First-principles data

formula, space group, case, functional, remark, result
MgPd5, P-62m, same cell size and shape as Pd5Zn, WC, doubtful, mean density of states in a window of roughly ±0.2 eV centred on EF 1.236 states/eV per atom
HfRh2Zn, Pmmm, on the lattice of TaRh2Zn, r2SCAN, -, mean density of states in a window of roughly ±0.2 eV centred on EF 0.282 states/eV per atom; average Fermi velocity 6.175 10⁵ m/s; free-carrier plasma energy averaged over all directions 4.984 eV; ρ × λ (directional average) 14.65 10⁻¹⁶ Ω m²
Ta2InC, P63/mmc, -, rev-vdW-DF2, -, mean density of states in a window of roughly ±0.2 eV centred on EF 0.404 states/eV per atom
GeHf2Nb2Si, P4mm, same cell size and shape as Nb2Ti2GeSi, LDA, -, mean density of states in a window of roughly ±0.2 eV centred on EF 0.524 states/eV per atom
CoPt8, I4/mmm, -, PBEsol, doubtful: two programs disagree under PBEsol, mean density of states in a window of roughly ±0.2 eV centred on EF 1.383 states/eV per atom; largest local magnetic moment (spin contribution) 2.112 μ_B
GaN2Ti, R3m, -, LDA, -, mean density of states in a window of roughly ±0.2 eV centred on EF 0.387 states/eV per atom
Pt2RhSc, P4/mmm, "uniaxial ε_[100] = +2%, ε⊥ = 0", OFR2, -, mean density of states in a window of roughly ±0.2 eV centred on EF 0.861 states/eV per atom; average Fermi velocity 4.149 10⁵ m/s; E_strained − E_unstrained 5.815 meV atom⁻¹; σ_uniaxial (tensile > 0) 6.184 GPa
HfNiZn2, F-43m, -, LDA, -, mean density of states in a window of roughly ±0.2 eV centred on EF 0.406 states/eV per atom; average Fermi velocity 3.993 10⁵ m/s; polycrystalline shear modulus in the Voigt-Reuss-Hill approximation 43.29 GPa; E_Hill 119.0 GPa; c11 185.1 GPa; c12 145.4 GPa
Ag3In2Ni, P2/m, -, PBEsol, -, mean density of states in a window of roughly ±0.2 eV centred on EF 0.357 states/eV per atom; free-carrier plasma energy averaged over all directions 6.576 eV; ρ × λ (directional average) 10.54 10⁻¹⁶ Ω m²
CCuS2W2, P3m1, same cell size and shape as Nb2CuCS2, HSE06, -, mean density of states in a window of roughly ±0.2 eV centred on EF 0.322 states/eV per atom
AlB2-type ErSi2, -, -, PBEsol+SOC, not the ground state, mean density of states in a window of roughly ±0.2 eV centred on EF 2.412 states/eV per atom; largest local magnetic moment (spin contribution) 2.237 μ_B; maximum on-site orbital magnetic moment (absolute value) 3.287 μ_B
Sr3In2SnGe, Imm2, -, LDA, -, mean density of states in a window of roughly ±0.2 eV centred on EF 0.318 states/eV per atom
A15 Ti3Hg, Pm-3n, -, r2SCAN, -, mean density of states in a window of roughly ±0.2 eV centred on EF 0.791 states/eV per atom
VCu3, I4/mmm, on the lattice of VNi3, optPBE-vdW, -, mean density of states in a window of roughly ±0.2 eV centred on EF 1.066 states/eV per atom; average Fermi velocity 1.918 10⁵ m/s; electron spin polarization in an energy window around EF 37.26 %; largest local magnetic moment (spin contribution) 1.274 μ_B
AlIr4Ti5, P4/mmm, -, SCAN+rVV10, -, mean density of states in a window of roughly ±0.2 eV centred on EF 0.939 states/eV per atom
Al2CuTi, P4/mmm, -, OFR2, -, mean density of states in a window of roughly ±0.2 eV centred on EF 0.458 states/eV per atom; average Fermi velocity 4.653 10⁵ m/s